DFT results

compound  symmetry  case  method  net spin moment [μ_B/atom]  expt.
iron  Im-3m  (001) biaxial strain, ε = +1.6%  DFT (LDA)  2.0  unstrained Fe (Im-3m): saturation moment per atom 2.2 μB (bulk)